ωB97M-V//r2SCAN+rVV10 run on ZnEt2 adsorbed on Ge(100)-(2×1), with one OH and one H on each dimer, and every OH on the same side of the row, coverage 0.78 per nm², reacted: split into ZnC2H6O (with OH from the surface, on O) and C2H5 (on Ge), 1 Zn-C bond opened (remark: not checked against measurements; other products may be lower) finished: reactive adsorption energy from the gas (negative if exothermic) = -1.61 eV
ωB97M-V//r2SCAN+rVV10 run on GaMe3 adsorbed on amorphous Al2O3 with 7.2 F per nm², coverage 0.90 per nm², reacted: split into GaC2H6 (on F) and CH3 (on Al), 1 Ga-C bond opened (remark: not checked against measurements; one small patch, and a learned potential made the glass; the surface is metastable, as it has a lower form; other products may be lower) finished: reactive adsorption energy from the gas (negative if exothermic) = -1.17 eV
rev-vdW-DF2 run on Co2(CO)8 adsorbed on the clean Cu(111) surface, coverage 1.14 per nm², reacted: split into 2 × CoC4O4 (on Cu), 1 Co-Co bond opened (remark: the same calculation in r2SCAN+rVV10 missed its lab check; other products may be lower) finished: reactive adsorption energy from the gas (negative if exothermic) = -2.48 eV
HSE06-D3//r2SCAN+rVV10 run on atomic H adsorbed on GaAs(110), with one OH on each top Ga and one H on each top As, coverage 0.74 per nm², reacted: OH2 (with OH from the surface, unbound) (remark: not checked against measurements; the surface is metastable, as it has a lower form; other products may be lower) finished: reactive adsorption energy from the gas (negative if exothermic) = -1.50 eV
RPBE-D3//r2SCAN+rVV10 run on CF2 adsorption complex on an amorphous SiO2 surface carrying Si-CH3 groups (4.1 groups/nm²), coverage 0.69 per nm², reacted: CHF2 (with H from the surface, on C) (remark: not checked against measurements; one small patch, and a learned potential made the glass; other products may be lower) finished: reactive adsorption energy from the gas (negative if exothermic) = -2.49 eV
RPBE-D3//r2SCAN+rVV10 run on AlMe3 adsorbed on hydroxylated anatase TiO2(001), with 4.7 terminal OH per nm², coverage 0.78 per nm², reacted: split into AlCH3 (on O) and C2H6 (unbound), 2 Al-C bonds opened and 1 C-C bond formed (remark: not checked against measurements; electrons probably enter the slab's conduction band, so it's sensitive to the cell and method; the real surface's reconstruction is left out; counts from the monomer, though the vapour can be largely dimers; other products may be lower) finished: reactive adsorption energy from the gas (negative if exothermic) = -2.14 eV
rev-vdW-DF2//r2SCAN+rVV10 run on ZrCl4(ads) on surface-fluorinated wurtzite-structure ZnO(10-10) with 11.9 F per 100 Å², coverage 0.75 per nm², reacted: split into ZrF2Cl3 (with F2 from the surface, on O and Zn) and Cl (on Zn), 1 Zr-Cl bond opened (remark: not checked against measurements; the surface is metastable, as it has a lower form; other products may be lower) finished: reactive adsorption energy from the gas (negative if exothermic) = -2.01 eV
ωB97M-V//r2SCAN+rVV10 run on SiI4/hydroxylated m-HfO2(-111), OH density 2.3 nm⁻² terminal and 2.3 nm⁻² bridging, coverage 0.76 per nm², reacted: split into SiI3 (on Hf and O) and I (on Hf), 1 I-Si bond opened (remark: not checked against measurements; other products may be lower) finished: reactive adsorption energy from the gas (negative if exothermic) = -2.85 eV
HSE06-D3//r2SCAN+rVV10 run on HCHO adsorbed on Si0.5Ge0.5(100)-(2×1), with one H on each dimer atom, coverage 0.82 per nm², reacted: CH3O (with H from the surface, on Si) (remark: not checked against measurements; one random arrangement of the alloy; other products may be lower) finished: reactive adsorption energy from the gas (negative if exothermic) = -2.10 eV
r2SCAN+rVV10 run on NF3 adsorbed on bare Rh(111), coverage 1.01 per nm², reacted: split into N (on Rh) and 3 × F (on Rh), 3 F-N bonds opened (remark: this method missed its lab check; other products may be lower) finished: reactive adsorption energy from the gas (negative if exothermic) = -7.02 eV
ωB97M-V//r2SCAN+rVV10 run on MeSH adsorbed on hydroxylated monoclinic ZrO2(-111), with 4.5 bridging OH per nm², coverage 0.75 per nm², reacted: split into CH3S (on Zr) and H (on O), 1 S-H bond opened (remark: not checked against measurements; other products may be lower) finished: reactive adsorption energy from the gas (negative if exothermic) = -0.93 eV
HSE06-D3//r2SCAN+rVV10 run on AlEt3 adsorbed on bare Si(100), with buckled dimers (p(2×2)), coverage 0.85 per nm², reacted: split into AlC4H10 (on Si) and C2H5 (on Si), 1 Al-C bond opened (remark: the same calculation in r2SCAN+rVV10 missed its lab check; counts from the monomer, though the vapour can be largely dimers; other products may be lower) finished: reactive adsorption energy from the gas (negative if exothermic) = -3.38 eV
ωB97M-V//r2SCAN+rVV10 run on adsorbed HCl on clean MgO(100), coverage 0.71 per nm², reacted: split into Cl (on Mg) and H (on O), 1 Cl-H bond opened (remark: not checked against measurements) finished: reactive adsorption energy from the gas (negative if exothermic) = -1.30 eV
rev-vdW-DF2//r2SCAN+rVV10 run on atomic oxygen adsorbed on the GaN(10-10) surface with one NH2 on each topmost Ga atom and one H on each topmost N atom, coverage 1.01 per nm², reacted: NOH2 (with NH2 from the surface, on Ga) (remark: not checked against measurements; other products may be lower) finished: reactive adsorption energy from the gas (negative if exothermic) = -3.62 eV
r2SCAN+rVV10 run on ZnMe2 adsorbed on bare Mo(110), coverage 0.89 per nm², reacted: split into ZnCH3 (on Mo) and CH3 (on Mo), 1 Zn-C bond opened (remark: this method missed its lab check; other products may be lower) finished: reactive adsorption energy from the gas (negative if exothermic) = -2.53 eV
vdW-DF2 run on HfCp2Me2 adsorbed on Ru(0001), with a quarter layer of O in hcp hollows (2×2), coverage 0.99 per nm², reacted: split into HfC11H13 (on O) and CH3 (on Ru), 1 Hf-C bond opened (remark: not checked against measurements; other products may be lower) finished: reactive adsorption energy from the gas (negative if exothermic) = -1.80 eV